Calculated properties

a CsNd2Ag3Te5(1 3 0) slab (Cmcm) was studied in r²SCAN+rVV10, where its surface energy equals 0.41 J/m².
Ta8Ru (I4/mmm) was studied in r2SCAN meta-GGA, where its shear modulus equals 64 GPa and its Young's modulus equals 175 GPa.